DFT results

Lu3Cu3SeS5 (space group P31m)
functional: HSE06
remark: doubtful
mean electron effective mass: 0.76 m_e

YHCl2 (space group P6_3/mmc)
functional: r2SCAN+D3(BJ)
mean electron effective mass: 1.55 m_e